Calculated properties

With transition-state theory on optB88-vdW//r2SCAN+rVV10, we obtain for the reaction [C4H9Si]H* + Hf(NMe2)4 → [C4H9Si]Hf(NMe2)3* + HNMe2 (Hf(NMe2)4 = tetrakis(dimethylamido)hafnium) at a full inhibitor layer of butylsilane (bound by SiH3(nBu) → SiC4H10* + H2; 6.3 per nm²) on pristine Ru(0001) (1.57 nm² cell, gas at 10 Pa) (remark: not checked against measurements; from a constrained structure, not a true saddle; the final products' energy is unknown; the reference layer relaxed to a lower form; with estimated vibrations) a log10 of the net rate per site in s⁻¹, ignoring competing reactions (150 °C) of -132.3, a log10 of the net rate per site in s⁻¹, ignoring competing reactions (250 °C) of -108.3 and a log10 of the net rate per site in s⁻¹, ignoring competing reactions (350 °C) of -92.0.
With r2SCAN+rVV10, we obtain for the reaction Ru(tmm)(CO)3 → Ru(tmm)(CO)2* + CO (Ru(tmm)(CO)3 = tricarbonyl(trimethylenemethane)ruthenium) at a full inhibitor layer of (dimethylamino)trimethylsilane (bound by SiMe3(NMe2) + H* → SiC3H9* + C2H7N; 2.5 per nm²) on α-cristobalite SiO2(101) with 4.9 single silanols per nm² (1.63 nm² cell) a Bader charge of the reacting O atom at the transition state of -1.44 e, a Bader charge of the reacting Ru atom at the transition state of 0.89 e and a Bader charge of the reacting C atom at the transition state of 1.10 e.
Calculations on the reaction Ge2H6 → Ge2H5* + H* (with the H going to the surface's O) on non-crystalline HfO2 with 6.7 surface OH groups per square nanometer (1.19 nm² cell, gas at 10 Pa) with transition-state theory on r2SCAN+rVV10 (remark: this method missed its lab check on sticking probabilities; one patch of a glass that a learned potential made; other bonds change too; with estimated vibrations) yield a log10 of the prefactor of the reaction from the adsorbed state in s⁻¹ (250 °C) of 11.6 and a log10 of the rate constant of the reaction from the adsorbed state in s⁻¹ (250 °C) of 5.3.
With transition-state theory on rev-vdW-DF2//r2SCAN+rVV10, we obtain for the reaction [C7H6O]* + Ru(tmm)(CO)3 → [C7H6O]Ru(tmm)(CO)2* + CO (Ru(tmm)(CO)3 = tricarbonyl(trimethylenemethane)ruthenium) at a full inhibitor layer of benzaldehyde (bound by benzaldehyde → benzaldehyde*; 2.2 per nm²), less one molecule per cell, on bare TiN(100) (1.78 nm² cell, gas at 10 Pa) (remark: not checked against measurements; from a constrained structure, not a true saddle; with estimated vibrations) a Arrhenius activation energy of the reaction from the adsorbed state (250 °C) of 1.52 eV, a log10 of the rate constant of the reaction from the adsorbed state in s⁻¹ (250 °C) of -1.6 and a log10 of the reaction probability per collision (250 °C) of -13.6.
Calculations on the reaction Ru(tmm)(CO)3 → C7H5O3Ru* + H* (by C-H scission; Ru(tmm)(CO)3 = tricarbonyl(trimethylenemethane)ruthenium) on pristine Cu(111) (0.88 nm² cell) with rev-vdW-DF2//r2SCAN+rVV10 (remark: r2SCAN+rVV10 missed its lab check on barriers; a lower, reacted state exists) yield an activation barrier (from the adsorbed state) of 0.76 eV.
With optB88-vdW//r2SCAN+rVV10, we obtain for the reaction Ru(EtCp)2 → C14H17Ru* + H* (by C-H scission, on the surface's metal atoms; Ru(EtCp)2 = bis(ethylcyclopentadienyl)ruthenium) at a full inhibitor layer of aniline (bound by aniline → C6H6N* + ½ H2; 3.5 per nm²) on W(110)-(2×1)-O (0.5 ML, threefold hollow sites) (1.70 nm² cell) (remark: not checked against measurements; an unconfirmed saddle; the inhibitors move aside, over an unknown barrier) a transition-state energy (relative to the separated reactants) of 1.85 eV, an activation barrier (from the adsorbed state) of 2.51 eV and a shift of the transition-state energy by the inhibitor (inhibited less uninhibited surface, each at its best site) of 2.25 eV.